{"formula": "MgO", "sg": "Fm-3m", "case": "Al on Mg's site, charge +1, atom: O with 1 Al at 1.97 Å and 5 Mg at 2.11 to 2.26 Å, 2.0 Å from the defect", "xc": "PBEsol ΔSCF on r2SCAN geometries", "remark": "such values missed their lab check", "EB(O 1s) − EB(O 1s, perfect crystal) [eV]": 0.73}
{"formula": "isolated neutral He–Os atom pair", "case": "lowest-lying electronic state obtained", "xc": "scalar-relativistic r2SCAN", "highest occupied molecular orbital (HOMO) energy at r = 0.35 Å [eV]": -6.34, "highest occupied molecular orbital (HOMO) energy at r = 0.4 Å [eV]": -6.37, "highest occupied molecular orbital (HOMO) energy at r = 0.45 Å [eV]": -6.40, "highest occupied molecular orbital (HOMO) energy at r = 0.5 Å [eV]": -6.44, "highest occupied molecular orbital (HOMO) energy at r = 0.6 Å [eV]": -6.48, "highest occupied molecular orbital (HOMO) energy at r = 0.7 Å [eV]": -6.40}
{"formula": "GaN (wurtzite), Nd content 33.3% of cation sites", "case": "fully relaxed, single Ga32Nd16N48 SQS", "xc": "DFT-PBEsol", "remark": "the same calculation in HSE06 missed its lab check; 4f levels left out", "calculated band gap Eg (counting any defect levels) [eV]": 1.4}
{"formula": "OH-terminated amorphous SiO2 (4.1 OH nm⁻²)", "case": "reaction Mo(CO)6 → Mo(CO)5* + CO at a full inhibitor layer of CF3COOH (bound by CF3COOH + OH* → C2O2F3* + H2O; 3.4 per nm²), less one molecule per cell,, 1.45 nm² surface unit cell", "xc": "r2SCAN+rVV10", "remark": "one patch of a glass that a learned potential made; the slab has a lower form", "transition-state Mo–O distance (reacting atoms) [Å]": 2.97, "transition-state Mo–C distance (reacting atoms) [Å]": 3.17}
{"formula": "PhMe adsorbed on Mo(110)", "xc": "optB88-vdW//rev-vdW-DF2", "remark": "the same calculation in rev-vdW-DF2 missed its lab check on binding energies", "Gibbs adsorption energy within the harmonic approximation at 200 °C and 10 Pa [eV]": -1.04, "Gibbs adsorption energy within the harmonic approximation at 300 °C and 10 Pa [eV]": -0.74, "Gibbs adsorption energy within the harmonic approximation at 400 °C and 10 Pa [eV]": -0.45}
{"formula": "InP", "case": "V_In, charge 0, spin 1/2, about Cs symmetry, nucleus: In with 4 P at 2.55 to 2.56 Å, 4.33 Å from the atom with the most spin", "xc": "r2SCAN on HSE06 geometries", "remark": "a lower, rearranged state exists; the state is in doubt; the isotropic part lacks core polarization; in a test radical the isotropic part was over 25% off the all-electron value", "Fermi contact hyperfine parameter a of ¹¹⁵In [MHz]": 152, "axial component of the ¹¹⁵In hyperfine tensor, (A∥ − a_iso)/2 [MHz]": 6.08}
{"formula": "NiSi", "sg": "Pnma, No. 62", "case": "boron atoms randomly occupying silicon lattice sites, 6.2 defects per 100 lattice sites, i.e. 12% of the Si sublattice", "xc": "r2SCAN on PBEsol geometries", "remark": "a cell changed shape, which a film might not allow", "approximate relative contribution of nickel to the PDOS at EF [%]": 81, "approximate relative contribution of silicon to the PDOS at EF [%]": 16, "approximate relative contribution of boron to the PDOS at EF [%]": 3}
{"formula": "gas-phase dissociation GaCl(NMe2) → Ga(NMe2) + Cl", "xc": "B2GP-PLYP-D3(BJ)//ωB97X-D3(BJ)", "remark": "not checked against measurements", "bond cleavage energy at 0 K [eV]": 2.46}
{"formula": "gas-phase dissociative electron attachment e⁻ + MoCp2Br2 → MoCp2Br⁻ + Br", "xc": "B2GP-PLYP-D3(BJ)//ωB97X-D3(BJ)", "remark": "not checked against measurements", "0 K thermochemical limit for the reaction [eV]": 1.35}
{"formula": "clean (0001)-oriented α-Al2O3 surface", "case": "C atom (bonded to H and 2 C) of intact adsorbed pyrrole, adsorption density 0.73 nm⁻²", "xc": "r2SCAN on r2SCAN+rVV10 geometries", "ground-state partial charge on C from Bader analysis [e]": 0.05, "final-state Bader charge of C, including the core-hole charge [e]": -1.21, "Bader electrons gained by the adsorbate upon core-hole creation (overestimates the charge transfer)": 0.10}
{"formula": "hydroxylated monoclinic HfO2(-111) surface (2.3 terminal OH/nm², 2.3 bridging OH/nm²)", "case": "surface O atom (bonded to 3 Hf, and to Hf of the adsorbate; 1.3 Å below the adsorbate-free surface's top heavy atom) beside the adsorbed product of the step O-Hf(NEt2)3* + H2O → O-Hf(NEt2)2(OH)* + HNEt2 (earlier: Hf(NEt2)4 binds at O-H and loses NEt2 as HNEt2), adsorption density 0.76 nm⁻²", "xc": "HSE06 ΔSCF on r2SCAN+rVV10 geometries", "remark": "its lab check passed, but had no case like this; the product may have lower forms", "O 1s XPS peak position on a binding-energy scale zeroed at the adsorbate-free surface's vacuum level and calibrated with one measured line [eV]": 535.12, "ΔBE(O 1s) vs. the substrate peak [eV]": -0.08}
{"formula": "gas-phase reaction GeMe3F → GeMe2F + Me", "xc": "r2SCAN-D4//PBE0-D3(BJ)", "reaction enthalpy for bond cleavage at 298 K [kJ/mol]": 315.2}